Computed values

Compound & Symmetry & System & Theory & Lowest optical phonon frequency at Γ (imaginary shown as negative) [cm^-1] \\
\hline
infinite-layer SrCuO2 & - & -0.8% equibiaxial strain in (001) & PET-OMAD-S (machine-learned potential) & 147.6 \\
Ba2SiGeO6 & Fm-3m & - & rigid-ion Morse (force field) & -63.99 \\